Computed values

According to r2SCAN, HfAgZn (space group P4/nmm) has an unscreened Drude plasma energy of 4.57 eV, a minimum unscreened plasma energy over polarizations of 4.47 eV, a lowest bulk plasmon energy of 13.18 eV, a plasmonic quality factor −ε1/ε2 at 633 nm of 0.04, a solar absorptance αs (opaque) of 38 % and a daylight transmittance of a 10 nm film of 18 %.
At the r2SCAN level, MgPd6Au2 (space group P4_2/mnm) shows an unscreened Drude plasma energy of 4.54 eV, a plasmonic quality factor −ε1/ε2 at 633 nm of 0.57, a solar absorptance αs (opaque) of 32 %, a daylight transmittance of a 10 nm film of 28 %, an energy width ΔE of the hyperbolic window of 0.00 eV and an average interband ε₂ between 800 and 2500 nm of 41.
At the r2SCAN level, Y12Cu5In (space group Immm) shows an unscreened Drude plasma energy of 1.55 eV, a minimum unscreened plasma energy over polarizations of 1.28 eV, a lowest bulk plasmon energy of 12.35 eV, a plasmonic quality factor −ε1/ε2 at 633 nm of 0.40, a solar absorptance αs (opaque) of 42 % and a daylight transmittance of a 10 nm film of 32 %.
At the r2SCAN level, NdCu2Si2 (space group I4/mmm) shows an unscreened Drude plasma energy of 5.26 eV, a lowest bulk plasmon energy of 15.73 eV, a solar absorptance αs (opaque) of 46 %, a daylight transmittance of a 10 nm film of 27 %, an energy width ΔE of the hyperbolic window of 0.00 eV and an average interband ε₂ between 800 and 2500 nm of 15.
At the r2SCAN level, ZrPt2Zn (space group Pmmn) shows an unscreened Drude plasma energy of 4.57 eV, a minimum unscreened plasma energy over polarizations of 3.88 eV, a lowest bulk plasmon energy of 13.56 eV, a solar absorptance αs (opaque) of 44 %, a daylight transmittance of a 10 nm film of 21 % and an energy width ΔE of the hyperbolic window of 0.00 eV.
According to r2SCAN, BiSc5Se4 (space group Immm) has an unscreened Drude plasma energy of 4.33 eV, a minimum unscreened plasma energy over polarizations of 3.35 eV, a lowest bulk plasmon energy of 18.01 eV, a solar absorptance αs (opaque) of 51 %, a daylight transmittance of a 10 nm film of 60 % and an energy width ΔE of the hyperbolic window of 0.00 eV.
At the r2SCAN level, Ni2CuAl2 (space group C2/c) shows an unscreened Drude plasma energy of 4.37 eV, a minimum unscreened plasma energy over polarizations of 3.70 eV, a lowest bulk plasmon energy of 17.62 eV, a plasmonic quality factor −ε1/ε2 at 633 nm of 0.40, a solar absorptance αs (opaque) of 39 % and a daylight transmittance of a 10 nm film of 35 %.
At the r2SCAN level, Y4Pd12P (space group Im-3m) shows an unscreened Drude plasma energy of 2.95 eV, a lowest bulk plasmon energy of 10.08 eV, a solar absorptance αs (opaque) of 47 %, a daylight transmittance of a 10 nm film of 19 % and an average interband ε₂ between 800 and 2500 nm of 28.
According to r2SCAN, MoP2 (space group C2/m) has an unscreened Drude plasma energy of 2.67 eV, a minimum unscreened plasma energy over polarizations of 1.88 eV, a lowest bulk plasmon energy of 22.52 eV, a solar absorptance αs (opaque) of 54 %, a daylight transmittance of a 10 nm film of 24 % and an energy width ΔE of the hyperbolic window of 0.00 eV.
According to r2SCAN, Ba2AuIn2 (space group Amm2) has an unscreened Drude plasma energy of 3.61 eV, a minimum unscreened plasma energy over polarizations of 2.20 eV, a lowest bulk plasmon energy of 9.50 eV, a plasmonic quality factor −ε1/ε2 at 633 nm of 0.22, a solar absorptance αs (opaque) of 42 % and a daylight transmittance of a 10 nm film of 39 %.
At the r2SCAN level, Sc2IrAl8 (space group P4/mmm) shows an unscreened Drude plasma energy of 4.55 eV, a minimum unscreened plasma energy over polarizations of 3.30 eV, a lowest bulk plasmon energy of 16.43 eV, a solar absorptance αs (opaque) of 42 %, a daylight transmittance of a 10 nm film of 18 % and an energy width ΔE of the hyperbolic window of 0.00 eV.
At the r2SCAN level, Ni2VGa (space group P4/mmm) shows an unscreened Drude plasma energy of 4.42 eV, a minimum unscreened plasma energy over polarizations of 4.22 eV, a lowest bulk plasmon energy of 14.60 eV, a solar absorptance αs (opaque) of 42 %, a daylight transmittance of a 10 nm film of 20 % and an energy width ΔE of the hyperbolic window of 0.00 eV.
At the r2SCAN level, Zr2Ir2Zn (space group Immm) shows an unscreened Drude plasma energy of 4.02 eV, a minimum unscreened plasma energy over polarizations of 3.06 eV, a lowest bulk plasmon energy of 13.61 eV, a solar absorptance αs (opaque) of 44 %, a daylight transmittance of a 10 nm film of 32 % and an energy width ΔE of the hyperbolic window of 0.00 eV.
At the r2SCAN level, Ca2Rh4InGe3 (space group P-4m2) shows an unscreened Drude plasma energy of 3.86 eV, a minimum unscreened plasma energy over polarizations of 3.30 eV, a lowest bulk plasmon energy of 13.50 eV, a plasmonic quality factor −ε1/ε2 at 633 nm of 0.39, a solar absorptance αs (opaque) of 39 % and a daylight transmittance of a 10 nm film of 31 %.
According to r2SCAN, Rh2Sb (space group Pnma) has an unscreened Drude plasma energy of 2.46 eV, a minimum unscreened plasma energy over polarizations of 2.11 eV, a solar absorptance αs (opaque) of 43 %, a daylight transmittance of a 10 nm film of 22 % and an average interband ε₂ between 800 and 2500 nm of 39.
At the r2SCAN level, Pt9AgSn2 (space group P4/mmm) shows an unscreened Drude plasma energy of 3.99 eV, a minimum unscreened plasma energy over polarizations of 3.15 eV, a lowest bulk plasmon energy of 23.09 eV, a plasmonic quality factor −ε1/ε2 at 633 nm of 0.23, a solar absorptance αs (opaque) of 37 % and a daylight transmittance of a 10 nm film of 15 %.